Q: What does r2SCAN give for WTcSi (Pnma, orthorhombic)?
A: The total magnetic moment per atom is 0.00 μB/atom.